First-principles data

When a sheet of W3S5Te (Cm) (1 layer) is calculated with HSE06@PBE, the calculated E_g^dir is 2.347 eV.
We ran HSE06 on GeSi2N4 (Pm) and found that its calculated widest gap in the density of states around E_F is 5.105 eV and its calculated HOMO-LUMO energy gap ΔE_HL is 5.105 eV.
When a (110)-oriented surface of zinc-blende AlAs (6.0 Å film) is calculated with PBE (remark: doubtful: it includes the strain energy of another functional's geometry), the surface energy is 0.80 J m⁻².
When TiHf3O8 (I-42m) is calculated with HSE06+D3(BJ)-ATM, the calculated widest gap in the density of states around E_F is 5.092 eV and the calculated HOMO-LUMO energy gap ΔE_HL is 5.092 eV.
We ran r2SCAN on In5AlAs4P2 (Pmm2) and found that its V/N is 26.5 Å³/atom.
We ran HSE06@PBE on HgCd3STe3 (R3m) and found that its calculated bandgap is 0.99 eV.
When AlY2N3 (R3) is calculated with r2SCAN, the calculated bandgap is 3.04 eV.
We ran PBE on a neutral Nb-site vacancy in NbHfCN (P4/mmm) (32-atom cell) and found that its density of electronic states g(E) within roughly 0.4 eV on either side of the Fermi level is 0.338 states/eV per atom.